BiNa₅O₅ [C2/m, no. 12], temperature: 300 by HSE → κ_L along the highest-κ_L direction (BTE, HSE06, 300 K) 6.08 W/mK, isotropic average of κ_l at 300 K in the absence of isotopic disorder (HSE06 Boltzmann transport calculation) 4.41 W/mK, relative weight of the four-phonon channel in the scattering of phonons that carry heat, from HSE06-based Boltzmann transport at 300 K 10.3 %, phonon mean-free-path at a normalised accumulated thermal conductivity of 0.5 at 300 K (Peierls–Boltzmann equation, HSE06) 24.2 nm, BTE-calculated a-axis lattice thermal conductivity κ_L at T = 300 K at the HSE06 level 4.00 W/mK, HSE06 phonon thermal conductivity in the b direction at 300 K from Boltzmann transport theory 6.08 W/mK